r2SCAN+U run on Cr1 O6 V1 W1 [No. 102] finished: density = 6.71 g/cm³, energy above competing phases = -2 meV/atom
DFT (r2SCAN) run on Cs2 Pb1 Si1 [No. 88] finished: shear modulus = 7 GPa, Young's modulus = 17 GPa